According to r2SCAN+rVV10, the etch step *HfCl2 + HCl(g) → *HfCl2-Cl + H (on 1 O) (HCl splitting its H-Cl bond) on chlorinated monoclinic HfO₂(1̄11) (2.3 terminal + 6.9 bridging Cl nm⁻²) (at a site where one Hf atom starts bonded to O at 1.98, O at 2.03, O at 2.06, O at 2.17, O at 2.31, Cl at 2.42, Cl at 2.73 Å, 1.31 nm² cell) (remark: not checked against measurements; an adsorbed atom ends beneath the surface; includes the strain of a crowded layer; other bonds change too) has a net energy change ΔE from infinitely separated reactants to the lowest-energy product structure found for the same dissociation (whether or not bonded as in the equation) of 0.74 eV. According to r2SCAN+rVV10, the etch step *ZnF + HF(g) → *ZnF-F + H (on 1 O) (HF splitting its H-F bond) on fluorinated wurtzite ZnO(0001), with 5.6 bridging F per nm² (at a site with one O that starts bonded to Zn at 1.93, Zn at 1.93, Zn at 1.93 and Zn at 1.98 Å, 1.08 nm² cell) (remark: not checked against measurements; other bonds change too; the polar slab has an unscreened field) has an energy of the same dissociation (from the separated reactants to its lowest product found, which may be bonded otherwise than in the equation) of -1.01 eV. According to RPBE//r2SCAN+rVV10, the etch step *TiCl3 + HCl(g) → *TiCl3-Cl + H (on 1 O) (HCl splitting its H-Cl bond; once the site has reacted with 3 HCl) on bare anatase TiO2(101) (1.16 nm² cell) (remark: not checked against measurements; other bonds change too) has a net energy change ΔE from infinitely separated reactants to the lowest-energy product structure found for the same dissociation (whether or not bonded as in the equation) of -0.25 eV. At the ωB97M-V//r2SCAN+rVV10 level, the etch step HF(g) → F (on 1 Ga) + H (on 1 O) (HF splitting its H-F bond, starting over Ga and O) on clean surface of amorphous InGaZnO₄ (surface area of 1.16 nm² per cell) (remark: not checked against measurements; one patch of a glass that a learned potential made; other bonds change too) shows a net energy change ΔE from infinitely separated reactants to the lowest-energy product structure found for the same dissociation (whether or not bonded as in the equation) of -1.89 eV.